PET-OMAD-S+D3(BJ) (machine-learned potential) gives CuCd2InSe4 (space group I-42m) an elastic constant C44 of 24.53 GPa, a Poisson's ratio (Hill average) of 0.376, a longitudinal speed of sound in a polycrystal of 3.751 km/s, a transverse speed of sound in a polycrystal of 1.673 km/s and an elastic Debye temperature of 191.8 K.